Simulation summary

Crystal & Space group & System & Functional & Result \\
\hline
tetragonal Al10Si21As9 & #115 & - & DFT (r2SCAN) & calculated band gap 0.0 eV \\
rhombohedral K3SbSeS3 & #161 & - & r2SCAN, of the electrons alone, at long wavelengths & birefringence δ 0.085; optical index n 1.966 \\
rhombohedral ordered CdSn0.5Ge1.5Te2Se & #160 & - & r2SCANh & calculated lowest direct bandgap 1.27 eV; calculated SOC-corrected band gap 1.06 eV; D_calc 5.87 g/cm³; energy relative to competing phases 51 meV per atom \\
La2Si2N4S & P21 & (10-1) surface & DFT (PBEsol) & surface energy γ 1.1 J/m^2 \\